DFT results

monoclinic Ag3Cu3AlSn intermetallic (Pm), Pd_Cu (site 1 of 3), substitution level 1/12; DFT (PBE); electronic DOS in a window of about ±0.4 eV centered on the Fermi energy: 0.295 states/eV per atom
orthorhombic Ta3TiSi8 (tantalum titanium silicide) (C222); r2SCAN meta-GGA; electronic DOS in a window of about ±0.4 eV centered on the Fermi energy: 0.282 states/eV per atom